DFT results

## H_i in low-density a-InGaZnO₄ (ρ = 5.24 g/cm³), 168-atom supercell, sample 2, E_F at the CBM, referenced to ½H₂
r²SCAN results
remark: a learned potential made the glass; not checked against measurements
defect formation energy at the lowest-energy site, q = +1: -0.96 eV
formation energy E_f at the most favorable site for charge -1, with the -1 state restricted to the hydride: 0.81 eV

## amorphous SiO₂ film surface with an areal OH density of 4.1/nm², reaction O-H* + HfCl4 → O-HfCl3* + HCl at a full inhibitor layer of butanoic acid (bound by nPrCOOH + OH* → C4H7O2* + H2O; 3.4 per nm²), less one molecule per cell,, surface cell area 1.45 nm², p = 10 Pa
transition-state theory on r2SCAN+rVV10 results
remark: not checked against measurements; an unconfirmed saddle; one patch of a glass that a learned potential made; the slab has a lower form; with estimated vibrations
Arrhenius E_a of the reaction from the adsorbed state at 250 °C: 0.67 eV
log10 of the first-order pre-exponential factor for reaction of the adsorbed species in s⁻¹ at 250 °C: 13.1
log10 of the surface reaction rate constant relative to the adsorbed state, k in s⁻¹, T = 250 °C: 6.6
log10 of the reaction probability per surface collision at 250 °C: 0.0